Calculations on CSi5 (space group R32) (-0.5% biaxial strain in the (0001) plane) with HSE06 yield a cell length a of 6.134 Å, a c of 17.61 Å, a ρ of 2.646 g/cm³, a ⟨d_NN⟩ of 2.023 Å, a distance from carbon to the closest atom in its first coordination shell of 1.729 Å and a longest C–neighbour distance in the first coordination sphere of 1.729 Å.
With r2SCAN, we obtain for LaYAl2O6 (space group Imm2, orthorhombic) (uniaxial strain ε = +0.8% along [100]) a volume per atom of 11 A^3/atom.
With LDA, we obtain for V5Nb3 (space group P4/mmm) (on the lattice of V5Mo3) a DOS near E_F (about ±0.2 eV) of 1.534 states/eV per atom.
Calculations on C18H12N4 (space group P-1) (at 2 GPa) with DD-r²SCANH yield a calculated energy band gap of 2.6 eV.